Task: estimate the r2SCAN+D4 result for Si5H6Cl8 (Cm).
Answer: calculated least direct gap 2.91 eV

Task: estimate the r2SCAN+U result for VCoF8 (P21).
Answer: calculated least direct gap 2.58 eV

Task: estimate the HSE result for Mg2LaH7 (P41212).
Answer: calculated least direct gap 3.75 eV

Task: estimate the HSE result for CaO2H2 (Fdd2).
Answer: calculated least direct gap 6.53 eV

Q: What does HSE give for SrBF5 (P21)?
A: The calculated least direct gap is 9.31 eV.

Q: What does GGA-PBE give for Sn2BO3Cl (P321)?
A: The calculated least direct gap is 3.11 eV.

Task: estimate the GGA-PBE result for MnBa2F6 (Fm-3m).
Answer: calculated least direct gap 2.08 eV

Task: estimate the HSE result for In2PbSe4 (Cccm).
Answer: calculated least direct gap 2.54 eV